Calculated properties

MoNi₂ (P6/mmm, no. 191) was studied in BEEF-vdW, where its lowest optical phonon at the zone centre (negative if imaginary) equals 84.70 cm⁻¹.
Within DFT-HSE06, CdPbS2 (R3m) (on the lattice of CdHgS2) is found to have a lowest optical phonon at the zone centre (negative if imaginary) of -50.30 cm⁻¹.
Within DFT-r2SCAN, ordered Si₀.₅Sn₀.₅ (P-6m2, no. 187) (+2% (0001) biaxial strain) is found to have a lowest optical phonon at the zone centre (negative if imaginary) of 49.75 cm⁻¹, a mean lattice thermal conductivity at 300 K of 49.97 W/(m K), a lattice thermal conductivity across the c axis at 300 K of 53.46 W/(m K), a lattice thermal conductivity along the c axis at 300 K of 42.98 W/(m K) and a mean lattice thermal conductivity at 300 K with a single isotope of each element of 59.06 W/(m K).
V2CrFe (Fm-3m) was studied in MACE-MPA-0 (machine-learned potential), where its lowest optical phonon at the zone centre (negative if imaginary) equals 253.6 cm⁻¹.